Task: estimate the PBEsol result for an ultrathin sheet of CrNbSe₂S₂ (remark: doubtful: the cell and its end members may not have kept one structure).
Answer: enthalpy of mixing from the two-dimensional end members CrNbSe₄ and CrNbS₄ of the same structure type -0.224 meV per atom